CrTiHfN3 (I4mm, no. 107) | MACE-MPA-0 (machine-learned potential) | formation energy: -1.35 eV per atom
hexagonal tripotassium bismuthide (P63/mmc, no. 194) | GGA-PBEsol (remark: doubtful: it includes the strain energy of another functional's geometry) | formation energy: -0.39 eV per atom [expt.: formation enthalpy -54.1 kcal/mol (Na3Bi type, 298 K)]
Ni2HgSn (P-3m1) | PET-OMat-S (machine-learned potential) | formation energy: -0.05 eV per atom
PbCrSn (C222, no. 21) | GGA-PBE | formation energy: 0.27 eV per atom
Ge5C3 (Pm, no. 6) | GGA-PBEsol | formation energy: 0.56 eV per atom
NbSnO4 (R-3m, no. 166) | LDA (remark: doubtful: it includes the strain energy of another functional's geometry) | formation energy: -2.40 eV per atom
InGa2N3 (Imm2) | PBE+D3 | formation energy: -0.34 eV per atom
In3Ga2AlSb6 (P3m1, no. 156), P3m1 ordered phase, 12% dissimilar pairs | MACE-MPA-0 (machine-learned potential) | formation energy: -0.13 eV per atom
Ag2CdGeSe4 (Aem2, no. 39) | AM05 (remark: doubtful: it includes the strain energy of another functional's geometry) | formation energy: -0.28 eV per atom
WMoS3Se (P3m1, no. 156) | GGA-PBE (remark: doubtful: it includes the strain energy of another functional's geometry) | formation energy: -0.75 eV per atom
InGa4As5 (I-4, no. 82) | GGA-PBEsol | formation energy: -0.29 eV per atom
NbZr3O8 (Pmmm, no. 47) | r²SCAN | formation energy: -3.38 eV per atom